First-principles data

crystal & system & method & Ge-F distance at the transition state (a bond that the reaction forms) [Å] & Ge-H distance at the transition state (a bond that the reaction forms) [Å] & scissile F–H bond length in the transition structure [Å] & TS bond distance of the Ge–Ge bond cleaved in the reaction [Å] & TS imaginary frequency (lower bound) [cm^-1] \\
\hline
(110) surface of germanium with every outermost atom terminated by a single hydrogen atom & etch step (*Ge)(*GeH)2GeCl + HF(g) → (*Ge)(*GeH)GeClF + *GeH2 (HF breaking the Ge-Ge chain bond), 1.36 nm² cell & r2SCAN+rVV10 & 2.02 & 1.68 & 1.33 & 2.99 & 739 \\